Calculated properties

| formula | symmetry | case | functional | remark | change in unrelaxed cleavage energy per Ag atom with respect to the pristine crystal [eV] | rigid-block cohesive strength estimated at the separation of maximum traction in r2SCAN [GPa] | relative change in peak traction compared with the pure crystal, estimated at the r2SCAN peak opening [%] |
|---|---|---|---|---|---|---|---|
| copper (Cu) | #225 | cleavage through a sheet of Ag on Cu sites in the (111) plane, 2.01 Ag per nm² or 1 per 9 primitive cells of the plane, neutral cell, cut between atomic planes 2.06 Å apart | PBEsol on rescaled r2SCAN geometries | not checked against measurements | -0.41 | 22.8 | -4.1 |